First-principles data

formula & symmetry & method & remark & result \\
\hline
HgLiNaS₂ & P3m1, trigonal & r2SCAN meta-GGA & - & V/N 20.6 Å³ per atom \\
GaCaGeH & P3m1, trigonal & DFT (PBE) & - & total magnetic moment per atom 0.00 μB/atom \\
LiMg2Pt & Fm-3m & r2SCAN meta-GGA & - & volumetric mass density 6.41 g/cc; formation energy with respect to competing phases -48 meV atom⁻¹; atomisation energy per atom 3.32 eV per atom; DOS(EF) 0.35 per eV per atom \\
AlCdCl₄ & P1̄, triclinic & r²SCAN+rVV10 & - & total magnetic moment per atom 0.00 μB/atom \\
GePS & C2, monoclinic & r²SCAN+rVV10, averaged at 300 K & - & ⟨mh*⟩ 1.94 m₀ \\
AlTc₃ & P6₃/mmc, hexagonal & a learned potential, harmonic, on a structure that the potential relaxed and DFT didn't & - & wavenumber of the lowest-lying q = 0 optical phonon computed with an ML potential (negative for an unstable mode) 37 cm⁻¹; highest Γ-point phonon frequency without LO-TO splitting (machine-learning potential) 338 cm⁻¹; MLIP-predicted frequency of the softest cell-doubling mode (negative for an unstable mode) 24 cm⁻¹; imaginary soft-mode frequency from an ML potential (most negative value, 0 if none) 0 cm⁻¹; upper limit of the phonon spectrum predicted by an ML potential 353 cm⁻¹; average phonon frequency from a machine-learning interatomic potential 183 cm⁻¹ \\
SbS₂ & P3̄m1, trigonal & DFT (PBEsol) & - & total magnetic moment per atom 0.00 μB/atom \\
InSb₃Te₂ & P3̄m1, trigonal & r²SCAN+rVV10 & - & ΔHf -0.11 eV per atom \\
AuKI₃ & C2/m, monoclinic & an independent-particle absorption spectrum (r²SCAN+rVV10, shifted to HSE06's gap) & on HSE06's gap & birefringence value (Δn) at λ = 589 nm 0.479; n at 589 nm 1.85 \\
VBa₂N₃ & Cmce, orthorhombic & HSE06 hybrid DFT & - & computed bandgap 2.44 eV \\
Sn(SCN)2 & P-1 & r²SCAN, of the electrons alone, at long wavelengths & - & linear birefringence 0.596; refractive index n 2.144 \\
Be₂W₃B₂ & Immm, orthorhombic & r2SCAN meta-GGA & - & volumetric mass density 13.85 g/cc; formation energy with respect to competing phases 51 meV atom⁻¹; atomisation energy per atom 6.58 eV per atom; DOS(EF) 0.26 per eV per atom \\